Relaxed structures from a DFT study of these cases:
- C on Si's site with added H near the interface of nitrided SiO2 on 4H-SiC(11-20)
- C on Si's site near the interface of nitrided SiO2 on 4H-SiC(11-20)

They can include metastable forms and reference structures, such as a clean host or a free molecule. Learned potentials proposed many of the starting structures, and made any amorphous part.

A periodic cell (C69H5N12O60Si106, net moment 1 μB), relaxed in r2SCAN:
252
Lattice="10.6618 0 0 0 10.0772 0 0.2082 1.0451 27.3764" pbc="T T T"
Si 2.633 0.173 0.599
C 2.722 2.133 0.561
Si 0.946 2.883 0.636
Si 8.016 0.402 0.725
Si 9.949 5.388 0.679
Si 6.196 7.818 0.711
C 6.302 9.691 0.701
Si 6.265 2.855 0.779
Si 4.586 5.289 0.778
Si 0.934 7.844 0.774
N 7.851 2.153 0.905
N 0.874 4.646 0.852
N 6.21 4.608 0.896
N 4.622 7.04 0.909
N 10.008 7.138 0.901
N 1.004 9.607 0.852
C 0.039 2.129 2.132
C 8.932 4.669 2.121
C 3.616 9.661 2.129
Si 0.073 0.24 2.172
Si 5.374 0.265 2.199
C 5.345 2.148 2.242
Si 3.58 2.746 2.201
Si 8.909 2.779 2.173
C 3.58 4.644 2.22
Si 1.817 5.274 2.204
Si 7.162 5.286 2.196
C 1.871 7.155 2.224
C 7.202 7.173 2.153
Si 3.643 7.755 2.211
Si 8.977 7.801 2.182
C 8.96 9.702 2.157
Si 2.717 0.22 3.712
Si 8.067 0.249 3.734
C 2.691 2.119 3.726
C 8.061 2.152 3.747
Si 0.916 2.753 3.722
C 0.932 4.646 3.748
Si 9.819 5.284 3.725
Si 6.295 7.8 3.734
C 0.936 9.688 3.742
C 6.283 9.692 3.728
Si 6.268 2.768 3.76
C 6.282 4.662 3.757
Si 4.491 5.276 3.762
C 4.513 7.177 3.77
C 9.827 7.185 3.753
Si 0.954 7.795 3.76
Si 0.057 0.24 5.285
Si 5.391 0.24 5.272
C 0.047 2.134 5.276
C 5.378 2.135 5.285
Si 3.596 2.751 5.274
Si 8.935 2.762 5.286
C 3.6 4.642 5.29
C 8.936 4.652 5.271
Si 1.823 5.274 5.287
Si 7.161 5.284 5.288
C 1.837 7.171 5.298
C 7.171 7.178 5.278
Si 3.616 7.798 5.296
Si 8.946 7.801 5.29
C 3.611 9.686 5.267
C 8.942 9.689 5.277
C 2.712 2.133 6.819
C 8.045 2.137 6.821
Si 0.937 2.757 6.818
Si 6.267 2.76 6.819
C 0.938 4.646 6.825
C 6.27 4.65 6.823
Si 4.493 5.276 6.826
Si 9.826 5.281 6.815
C 4.498 7.174 6.837
C 9.831 7.175 6.83
Si 0.945 7.798 6.834
Si 6.276 7.8 6.816
C 0.944 9.686 6.831
C 6.274 9.687 6.812
Si 2.718 10.317 6.816
Si 8.052 10.319 6.819
C 5.375 2.136 8.348
Si 5.384 10.319 8.349
C 10.711 2.133 8.359
Si 3.6 2.757 8.362
Si 8.933 2.756 8.361
C 3.602 4.647 8.362
C 8.936 4.647 8.351
Si 1.826 5.277 8.361
Si 7.161 5.28 8.355
C 1.832 7.173 8.377
C 7.164 7.174 8.351
Si 3.607 7.8 8.373
Si 8.943 7.799 8.367
C 3.606 9.688 8.362
C 8.941 9.685 8.358
Si 10.717 10.316 8.376
C 2.708 2.134 9.91
C 8.039 2.129 9.89
Si 0.927 2.75 9.907
Si 6.264 2.755 9.881
C 0.936 4.644 9.896
C 6.268 4.648 9.889
Si 4.495 5.278 9.894
Si 9.82 5.277 9.891
C 4.492 7.176 9.92
C 9.836 7.171 9.912
Si 0.946 7.802 9.915
Si 6.274 7.803 9.884
C 0.945 9.687 9.932
C 6.273 9.685 9.877
Si 2.72 10.315 9.912
Si 8.054 10.313 9.903
C 5.376 2.135 11.405
C 10.7 2.134 11.446
Si 8.906 2.746 11.442
Si 3.597 2.757 11.447
C 8.917 4.633 11.413
C 3.616 4.659 11.432
Si 1.831 5.267 11.421
Si 7.145 5.281 11.424
C 7.162 7.178 11.404
Si 8.935 7.812 11.437
C 8.932 9.689 11.441
Si 5.409 10.311 11.419
C 1.825 7.176 11.483
Si 3.629 7.808 11.471
C 3.613 9.692 11.46
Si 10.7 10.314 11.486
Si 6.256 2.765 12.945
Si 9.829 5.228 12.927
C 2.68 2.141 13.028
C 8.003 2.163 12.975
Si 0.904 2.724 13.015
C 0.939 4.628 12.952
C 6.246 4.641 12.99
Si 4.487 5.278 12.99
C 9.783 7.135 13.028
Si 0.887 7.841 12.974
Si 6.4 7.801 12.996
C 6.314 9.691 12.956
Si 2.698 10.334 13
Si 8.106 10.345 13.044
C 4.573 7.163 13.052
C 0.938 9.694 13.09
N 5.244 2.14 14.245
N 7.499 7.016 14.187
C 8.907 7.352 14.25
N 3.485 4.618 14.31
N 10.666 2.096 14.37
Si 1.869 5.275 14.401
Si 7.261 5.288 14.428
N 1.971 7.149 14.354
N 8.985 9.974 14.396
Si 5.372 10.457 14.362
Si 9.001 2.675 14.506
Si 3.66 2.848 14.461
C 8.993 4.573 14.494
Si 3.682 7.868 14.499
C 3.659 9.706 14.479
Si 10.56 10.396 14.583
H 1.497 7.418 15.226
H 3.158 10.058 15.391
O 9.541 7.036 15.461
O 6.299 10.064 15.602
O 0.895 5.183 15.712
H 8.39 2.284 15.79
O 6.448 4.914 15.776
Si 9.914 5.45 15.827
O 3.17 2.511 15.994
O 4.153 7.344 15.951
O 0.521 9.884 16.067
O 4.165 4.678 17.118
Si 5.753 5.033 17.209
Si 6.414 10 17.174
Si 3.352 3.313 17.411
O 9.516 5.153 17.366
Si 4.662 7.589 17.476
O 7.798 9.339 17.596
O 5.169 9.102 17.684
Si 0.556 9.965 17.697
O 6.42 1.405 17.767
O 5.863 6.547 17.752
O 0.419 1.435 18.118
O 1.912 3.581 18.062
O 6.426 3.988 18.23
O 1.973 9.405 18.26
O 4.234 2.504 18.513
O 3.45 7.312 18.504
O 10.104 9.144 18.568
Si 5.846 2.558 18.708
Si 9.863 5.052 18.945
Si 0.941 2.674 18.989
Si 8.551 9.288 19.012
O 0.435 6.052 19.299
O 10.3 3.553 19.36
Si 2.751 8.498 19.357
O 7.899 8.035 19.801
O 8.614 5.502 19.882
O 8.29 10.593 19.952
O 3.939 9.317 20.074
O 6.327 2.334 20.217
O 1.788 2.197 20.279
O 1.787 7.9 20.513
Si 0.659 6.777 20.737
Si 8.432 6.865 20.763
Si 7.22 1.206 20.962
O 9.901 7.39 21.233
Si 4.562 9.798 21.478
O 6.149 10.155 21.452
Si 2.346 1.852 21.741
O 3.749 1.068 21.819
O 1.034 5.693 21.887
O 7.461 6.62 22.022
O 8.057 1.962 22.129
O 1.185 0.973 22.467
O 4.302 8.613 22.548
O 2.643 3.179 22.625
O 9.68 4.114 22.641
O 7 4.22 22.944
Si 8.324 3.279 23.042
Si 0.179 5.153 23.159
Si 6.838 5.8 23.288
O 5.302 6.317 23.547
Si 4.942 7.894 23.842
O 10.178 6.369 23.963
O 6.399 8.538 24.055
Si 1.027 10.845 24.063
Si 2.314 3.397 24.194
O 1.198 4.547 24.248
O 10.137 10.726 24.43
O 1.911 9.587 24.523
O 8.587 2.794 24.573
O 7.69 5.992 24.663
O 1.652 2.06 24.816
O 8.892 8.265 25.049
O 7.564 10.529 25.016
O 3.602 3.751 25.086
Si 9.1 6.664 25.11
O 4.012 8.226 25.138
Si 8.9 1.338 25.193
Si 7.436 8.939 25.199
Si 2.851 9.175 25.771
Si 4.043 3.996 26.618
O 9.54 6.126 26.574
O 6.908 8.401 26.622
O 3.393 10.494 26.614
O 9.176 1.317 26.78
O 5.595 3.477 26.827
H 0.41 3.618 26.778
O 4.111 5.624 26.844
O 1.889 8.37 26.797
H 5.97 11.083 27.186

A periodic cell (C69H5N12O60Si106, net moment 1 μB), relaxed in r2SCAN:
252
Lattice="10.6618 0 0 0 10.0772 0 0.2082 1.0451 27.3764" pbc="T T T"
Si 2.633 0.176 0.6
C 2.724 2.135 0.561
Si 0.948 2.883 0.637
Si 8.021 0.402 0.724
Si 9.951 5.389 0.682
Si 6.2 7.819 0.713
C 6.306 9.692 0.7
Si 6.27 2.855 0.781
Si 4.59 5.29 0.78
Si 0.932 7.847 0.77
N 7.856 2.152 0.903
N 0.876 4.646 0.851
N 6.214 4.608 0.896
N 4.626 7.041 0.906
N 10.008 7.139 0.9
N 1.004 9.61 0.852
C 0.042 2.129 2.132
C 8.934 4.668 2.122
C 3.619 9.661 2.126
Si 0.075 0.24 2.174
Si 5.377 0.265 2.2
C 5.348 2.147 2.242
Si 3.583 2.746 2.203
Si 8.912 2.778 2.175
C 3.583 4.643 2.22
Si 1.819 5.274 2.204
Si 7.165 5.285 2.198
C 1.874 7.155 2.217
C 7.205 7.172 2.153
Si 3.646 7.755 2.209
Si 8.979 7.8 2.184
C 8.963 9.701 2.156
Si 2.72 0.218 3.713
Si 8.069 0.247 3.735
C 2.694 2.117 3.726
C 8.064 2.15 3.747
Si 0.919 2.752 3.724
C 0.935 4.645 3.748
Si 9.821 5.282 3.727
Si 6.297 7.798 3.735
C 0.939 9.686 3.742
C 6.286 9.69 3.728
Si 6.271 2.766 3.762
C 6.284 4.66 3.758
Si 4.494 5.274 3.764
C 4.515 7.175 3.768
C 9.83 7.183 3.752
Si 0.957 7.793 3.758
Si 0.06 0.237 5.287
Si 5.394 0.236 5.274
C 0.05 2.131 5.276
C 5.38 2.132 5.285
Si 3.599 2.748 5.276
Si 8.938 2.759 5.288
C 3.603 4.639 5.291
C 8.938 4.649 5.272
Si 1.825 5.271 5.289
Si 7.163 5.281 5.29
C 1.839 7.169 5.293
C 7.173 7.175 5.277
Si 3.618 7.795 5.296
Si 8.949 7.798 5.291
C 3.613 9.683 5.266
C 8.944 9.686 5.278
C 2.715 2.129 6.819
C 8.048 2.133 6.823
Si 0.939 2.752 6.821
Si 6.27 2.756 6.821
C 0.94 4.642 6.826
C 6.273 4.645 6.824
Si 4.495 5.273 6.828
Si 9.829 5.277 6.818
C 4.5 7.169 6.835
C 9.833 7.17 6.83
Si 0.947 7.794 6.832
Si 6.278 7.795 6.817
C 0.946 9.682 6.831
C 6.276 9.683 6.813
Si 2.721 10.312 6.818
Si 8.055 10.315 6.821
C 5.378 2.13 8.349
C 7.166 7.168 8.35
C 10.714 2.128 8.362
Si 3.603 2.751 8.364
Si 8.936 2.75 8.364
C 3.604 4.641 8.363
C 8.938 4.642 8.354
Si 1.829 5.273 8.364
Si 7.163 5.275 8.357
C 1.834 7.168 8.37
Si 3.609 7.794 8.374
Si 8.945 7.793 8.369
C 3.608 9.682 8.362
C 8.943 9.68 8.36
Si 5.387 10.313 8.352
Si 10.719 10.31 8.38
C 2.71 2.127 9.91
C 8.043 2.122 9.893
Si 0.93 2.742 9.912
Si 6.268 2.748 9.883
C 0.938 4.636 9.901
C 6.27 4.64 9.891
Si 4.497 5.273 9.896
Si 9.824 5.273 9.894
C 4.496 7.169 9.918
C 9.839 7.165 9.911
Si 0.95 7.796 9.913
Si 6.278 7.795 9.886
C 0.946 9.682 9.932
C 6.277 9.678 9.878
Si 2.722 10.306 9.915
Si 8.058 10.304 9.907
C 5.377 2.126 11.406
Si 3.597 2.749 11.447
Si 8.913 2.737 11.444
C 8.924 4.625 11.419
C 3.615 4.651 11.435
Si 1.832 5.274 11.424
Si 7.152 5.275 11.423
C 7.171 7.17 11.402
Si 8.945 7.803 11.442
C 8.937 9.68 11.446
Si 5.407 10.3 11.42
C 10.705 2.123 11.454
C 1.818 7.176 11.464
Si 3.627 7.794 11.475
C 3.613 9.683 11.461
Si 10.709 10.295 11.498
Si 6.256 2.748 12.945
Si 9.834 5.23 12.929
C 2.679 2.129 13.026
C 8.005 2.154 12.976
Si 0.907 2.72 13.021
C 0.938 4.623 12.979
C 6.25 4.627 12.988
Si 4.5 5.281 12.983
C 9.79 7.13 13.036
C 4.588 7.159 13.049
Si 0.934 7.797 13.039
Si 6.391 7.792 12.987
C 6.317 9.681 12.956
Si 2.695 10.315 13.006
Si 8.106 10.335 13.046
C 0.94 9.674 13.101
N 5.244 2.118 14.244
N 7.496 7.008 14.183
C 8.898 7.355 14.239
N 3.511 4.598 14.312
Si 1.943 5.355 14.336
N 2.009 7.076 14.277
N 10.673 2.096 14.382
Si 3.666 2.831 14.443
Si 7.247 5.284 14.418
N 8.986 9.992 14.407
Si 5.358 10.426 14.361
Si 8.999 2.645 14.508
C 8.985 4.56 14.496
Si 3.601 7.814 14.494
C 3.648 9.673 14.481
Si 10.571 10.386 14.585
H 3.139 10.03 15.387
O 9.526 7.036 15.472
O 6.301 10.067 15.603
H 8.388 2.284 15.801
O 6.464 4.915 15.789
O 0.911 5.098 15.786
Si 9.809 5.465 15.834
O 4.184 7.31 15.928
O 3.171 2.494 15.987
O 0.511 9.922 16.087
H 1.233 4.612 16.589
O 4.157 4.666 17.108
Si 5.745 5.034 17.209
Si 6.396 9.995 17.172
Si 3.368 3.291 17.392
O 9.529 5.143 17.384
Si 4.645 7.58 17.451
O 7.788 9.357 17.606
O 5.156 9.089 17.676
Si 0.556 9.98 17.704
O 6.369 1.396 17.782
O 5.842 6.537 17.775
O 1.871 3.617 17.96
O 0.42 1.454 18.14
O 6.401 3.979 18.235
O 1.974 9.445 18.289
O 4.196 2.512 18.542
O 3.42 7.315 18.476
O 10.1 9.168 18.579
Si 5.82 2.555 18.724
Si 0.938 2.703 18.981
Si 9.844 5.077 18.977
Si 8.546 9.314 19.016
O 0.423 6.074 19.301
Si 2.756 8.505 19.35
O 10.304 3.58 19.367
O 7.896 8.063 19.814
O 8.595 5.528 19.898
O 8.285 10.622 19.953
O 3.962 9.295 20.07
O 6.304 2.341 20.232
O 1.831 2.291 20.256
O 1.794 7.91 20.513
Si 0.659 6.8 20.744
Si 8.425 6.899 20.781
Si 7.213 1.22 20.971
O 9.902 7.413 21.238
Si 4.566 9.801 21.472
O 6.154 10.159 21.459
Si 2.367 1.891 21.722
O 3.753 1.082 21.774
O 1.027 5.703 21.881
O 7.46 6.647 22.039
O 8.051 1.98 22.132
O 1.195 1.015 22.436
O 2.677 3.203 22.62
O 9.682 4.12 22.64
O 4.296 8.634 22.556
O 7.001 4.24 22.943
Si 8.322 3.295 23.049
Si 0.179 5.162 23.159
Si 6.833 5.817 23.299
O 5.296 6.332 23.549
Si 4.937 7.909 23.847
O 10.172 6.374 23.962
Si 1.032 10.869 24.037
O 6.394 8.548 24.06
Si 2.331 3.416 24.188
O 1.212 4.563 24.237
O 10.142 10.753 24.404
O 1.913 9.609 24.498
O 8.584 2.809 24.578
O 7.686 6.004 24.672
O 1.66 2.078 24.795
O 8.894 8.275 25.042
O 7.571 10.537 25.004
O 3.612 3.762 25.087
Si 9.1 6.674 25.115
O 4.001 8.236 25.137
Si 8.905 1.348 25.188
Si 7.438 8.95 25.198
Si 2.839 9.191 25.76
Si 4.047 3.999 26.623
O 9.543 6.132 26.574
O 6.915 8.408 26.621
O 3.385 10.504 26.605
O 9.18 1.316 26.774
O 5.599 3.478 26.827
H 0.414 3.618 26.778
O 4.115 5.628 26.845
O 1.871 8.385 26.778
H 5.973 11.083 27.187

A periodic cell (C69H5N12O60Si106, net moment 1 μB), relaxed in r2SCAN:
252
Lattice="10.6618 0 0 0 10.0772 0 0.2082 1.0451 27.3764" pbc="T T T"
Si 2.632 0.177 0.603
C 2.721 2.139 0.565
Si 0.946 2.889 0.639
Si 8.013 0.408 0.73
Si 9.948 5.394 0.68
Si 6.196 7.824 0.714
C 6.3 9.697 0.703
Si 6.265 2.862 0.784
Si 4.585 5.295 0.782
Si 0.932 7.849 0.777
N 7.851 2.159 0.907
N 6.209 4.615 0.898
N 0.873 4.652 0.853
N 4.621 7.048 0.909
N 10.005 7.144 0.901
N 1.002 9.612 0.853
C 0.038 2.136 2.134
C 8.931 4.676 2.122
C 3.615 9.668 2.131
Si 0.072 0.247 2.174
Si 5.372 0.272 2.203
C 5.344 2.155 2.246
Si 3.579 2.753 2.206
Si 8.908 2.786 2.176
C 3.579 4.651 2.222
Si 1.815 5.281 2.206
Si 7.161 5.293 2.199
C 1.87 7.162 2.226
C 7.201 7.18 2.156
Si 3.642 7.762 2.213
Si 8.976 7.807 2.185
C 8.959 9.709 2.159
Si 2.715 0.227 3.715
Si 8.065 0.257 3.738
C 2.689 2.127 3.728
C 8.06 2.16 3.749
Si 0.914 2.761 3.725
C 0.93 4.654 3.75
Si 9.817 5.292 3.727
Si 6.293 7.808 3.738
C 0.934 9.696 3.744
C 6.282 9.7 3.731
Si 6.267 2.776 3.764
C 6.28 4.67 3.759
Si 4.49 5.283 3.765
C 4.512 7.184 3.771
C 9.825 7.193 3.755
Si 0.952 7.803 3.761
Si 0.055 0.249 5.288
Si 5.389 0.248 5.276
C 0.045 2.143 5.277
C 5.376 2.143 5.288
Si 3.594 2.76 5.277
Si 8.934 2.771 5.288
C 3.598 4.65 5.292
C 8.934 4.661 5.272
Si 1.821 5.283 5.288
Si 7.159 5.293 5.291
C 1.835 7.18 5.296
C 7.169 7.187 5.281
Si 3.614 7.806 5.297
Si 8.944 7.81 5.294
C 3.608 9.695 5.268
C 8.94 9.698 5.28
C 2.71 2.143 6.821
C 8.042 2.147 6.824
Si 0.934 2.767 6.821
Si 6.265 2.77 6.823
C 0.935 4.656 6.825
C 6.267 4.659 6.825
Si 4.49 5.287 6.828
Si 9.824 5.291 6.817
C 4.496 7.183 6.837
C 9.828 7.184 6.833
Si 0.943 7.808 6.833
Si 6.273 7.809 6.819
C 0.94 9.696 6.832
C 6.271 9.697 6.816
Si 2.716 10.326 6.819
Si 8.05 10.328 6.823
C 5.372 2.145 8.352
C 10.708 2.144 8.361
Si 3.596 2.768 8.364
Si 8.931 2.766 8.362
C 3.599 4.658 8.362
C 8.933 4.658 8.353
Si 1.822 5.289 8.362
Si 7.158 5.291 8.355
C 1.828 7.185 8.37
C 7.161 7.184 8.355
Si 3.603 7.81 8.374
Si 8.94 7.809 8.373
C 3.603 9.699 8.363
C 8.938 9.695 8.361
Si 5.381 10.328 8.353
Si 10.714 10.326 8.38
C 2.704 2.145 9.91
C 8.037 2.139 9.893
Si 0.923 2.762 9.91
Si 6.263 2.764 9.883
C 0.933 4.654 9.896
C 6.263 4.657 9.888
Si 4.489 5.293 9.895
Si 9.821 5.291 9.891
C 4.49 7.188 9.918
C 9.831 7.183 9.917
Si 0.944 7.813 9.913
Si 6.271 7.814 9.89
C 0.939 9.7 9.932
C 6.271 9.696 9.882
Si 2.715 10.324 9.914
Si 8.054 10.321 9.909
C 5.365 2.142 11.41
Si 3.586 2.774 11.446
Si 8.912 2.758 11.439
C 8.917 4.646 11.415
C 3.61 4.672 11.433
Si 1.822 5.292 11.426
Si 7.149 5.299 11.409
C 7.165 7.194 11.414
C 8.932 9.698 11.448
Si 5.398 10.315 11.42
C 10.702 2.144 11.452
C 1.808 7.195 11.46
Si 3.614 7.813 11.471
Si 8.943 7.821 11.456
C 3.605 9.703 11.461
Si 10.705 10.317 11.498
Si 6.255 2.771 12.922
Si 9.845 5.244 12.924
C 2.681 2.152 13.026
C 7.999 2.175 12.97
Si 0.905 2.751 13.02
C 0.944 4.645 12.963
C 6.237 4.649 12.976
Si 4.467 5.308 12.988
C 4.579 7.185 13.043
Si 0.93 7.818 13.044
Si 6.371 7.814 12.995
C 6.307 9.712 12.965
Si 2.689 10.341 13.004
Si 8.104 10.355 13.044
C 9.778 7.145 13.055
C 0.935 9.696 13.096
N 7.466 7.01 14.217
N 5.269 2.214 14.301
N 3.49 4.639 14.322
Si 7.308 5.292 14.333
N 2.012 7.125 14.264
C 8.899 7.357 14.283
N 10.672 2.105 14.373
Si 1.871 5.39 14.407
N 8.98 10.012 14.406
Si 5.359 10.472 14.375
Si 9.009 2.663 14.499
Si 3.629 2.884 14.45
C 8.997 4.573 14.498
Si 3.586 7.85 14.477
C 3.652 9.718 14.482
Si 10.569 10.397 14.584
H 6.069 3.705 15.434
H 3.131 10.067 15.383
O 9.496 7.033 15.496
O 6.318 10.11 15.601
O 6.366 4.618 15.737
O 0.891 5.165 15.715
H 8.373 2.303 15.784
Si 9.936 5.46 15.832
O 4.192 7.35 15.906
O 3.165 2.514 15.992
O 0.51 9.911 16.078
O 4.132 4.662 17.155
Si 6.459 10.012 17.166
Si 5.699 4.988 17.272
Si 3.309 3.282 17.42
O 9.492 5.129 17.36
Si 4.71 7.59 17.404
O 5.946 6.524 17.582
O 7.855 9.382 17.586
O 5.244 9.078 17.681
Si 0.583 9.92 17.697
O 6.418 1.417 17.769
O 1.881 3.56 18.073
O 0.453 1.377 18.173
O 2.007 9.333 18.228
O 6.397 3.971 18.281
O 4.21 2.482 18.519
O 3.562 7.276 18.494
O 10.135 9.106 18.587
Si 5.817 2.52 18.744
Si 9.851 5.021 18.934
Si 0.923 2.647 19.015
Si 8.582 9.279 19.014
O 0.441 5.997 19.289
Si 2.8 8.444 19.328
O 10.264 3.513 19.352
O 7.907 8.02 19.777
O 8.608 5.487 19.875
O 8.3 10.575 19.966
O 3.959 9.293 20.063
O 6.307 2.296 20.242
O 1.787 2.225 20.308
O 1.834 7.828 20.474
Si 0.677 6.739 20.715
Si 8.445 6.857 20.75
Si 7.227 1.176 20.981
O 9.923 7.377 21.2
Si 4.565 9.776 21.475
O 6.157 10.123 21.462
O 3.756 1.053 21.798
Si 2.358 1.847 21.757
O 1.038 5.67 21.882
O 7.478 6.622 22.015
O 8.057 1.951 22.136
O 1.197 0.969 22.479
O 2.672 3.165 22.645
O 9.682 4.104 22.639
O 4.294 8.601 22.55
O 7.005 4.221 22.93
Si 8.324 3.275 23.044
Si 0.181 5.142 23.157
Si 6.847 5.801 23.28
O 5.311 6.315 23.539
Si 4.942 7.888 23.846
O 10.181 6.364 23.956
O 6.396 8.536 24.058
Si 1.031 10.843 24.077
Si 2.321 3.393 24.207
O 1.199 4.537 24.247
O 10.139 10.731 24.434
O 1.913 9.583 24.53
O 8.583 2.795 24.576
O 7.697 5.988 24.656
O 1.657 2.057 24.83
O 8.892 8.263 25.04
O 7.566 10.528 25.012
O 3.605 3.757 25.096
Si 9.106 6.663 25.106
O 4.012 8.22 25.142
Si 8.899 1.339 25.197
Si 7.437 8.939 25.2
Si 2.854 9.172 25.779
Si 4.043 4.002 26.628
O 9.545 6.131 26.571
O 6.913 8.405 26.625
O 3.395 10.494 26.618
O 9.172 1.32 26.783
O 5.596 3.483 26.831
H 0.411 3.623 26.78
O 4.111 5.631 26.848
O 1.888 8.37 26.802
H 5.968 11.089 27.189
